First-principles data

With r2SCAN, we obtain for Sr2ZrTiO6 in P4/mmm a calculated E_g of 2.22 eV. With AM05, we obtain for Co2Pd3Si10 in I4/mmm (+0.8% biaxial strain in the (001) plane) a calculated E_g of 0.00 eV.